Ge(100)-(2×1), with one H on each dimer atom, reaction Ge-H* + AlCl3 → Ge-Cl* + AlHCl2 (ligand's swap with surface hydrogen), 1.28 nm² cell by rev-vdW-DF2//r2SCAN+rVV10 (remark: not checked against measurements) → ΔE‡ (from the adsorbed state) 0.69 eV, ΔE‡ measured from the infinitely separated reactants -0.10 eV, ΔE‡_rev (adsorbed products) 0.25 eV, max(Ej − Ei) over all states i and later states j of the reaction path, including the desorbed state 1.38 eV
near-interface carbon interstitial in SiO2/4H-SiC(1-100), d = 1.2 Å into a-SiO2 (interface 2), coordination 1 C + 3 Si for charge +2 and 4 Si for charge -2 by HSE06 hybrid DFT (remark: one site in one model; the defect moves or rebonds away from this site) → total spin magnetisation in charge state -2 0.00 Bohr magnetons, shortest bond length of the C atom, to Si, charge state -2 1.842 Å, IAO partial charge on C (charge state -2) -1.10 e
fluorinated monoclinic ZrO2(-111), with 18.0 F per nm², reaction Zr(HCOO)3* + F* → Zr vacancy + ZrF(HCOO)3(g) at a top Zr atom (originally bonded to 6 F; already out on the surface, 6.4 Å from its lattice site), in a rebuilt form of the surface, 1.33 nm² cell by r2SCAN+rVV10 (remark: not checked against measurements; includes a rearrangement of the surface; the surface has many rebuilt forms, and lower ones may exist; the surface is metastable, as it has a lower form) → energy required for desorption of the etch product 3.80 eV
wurtzite AlN with B on 8.33% of the cation sites and Y on 8.33% of the cation sites, stress-free, one quasi-random Al40B4Y4N48 cell, lowest unconstrained path found for polarization reversal in 48 formula units by r2SCAN meta-GGA (remark: not checked against measurements) → ΔEsw (switching barrier) 69.5 meV per formula unit